Simulation summary

[r²SCAN+rVV10 shifted to the HSE06 gap] K₃AtBr₂ (space group P3̄m1, trigonal): long-wavelength index of refraction = 1.70, optical permittivity ε_opt = 2.89, optical constant n at 589 nm = 1.74, Δn(λ → ∞) = 0.002, birefringence at 589 nm = 0.001, Abbe number Vd = 27
[r2SCAN] InAu₂Sr₅ (space group I4/mcm, tetragonal): interstitial electron count per f.u. = 0.02
[r2SCAN] MnWY₂Si₂C (space group Cm, monoclinic): E_form = -0.6 eV atom⁻¹
[r2SCAN] LaBa₅ (space group P2/m, monoclinic): average partial charge on barium by Bader partitioning = 0.25 e, average partial charge on lanthanum by Bader partitioning = -1.23 e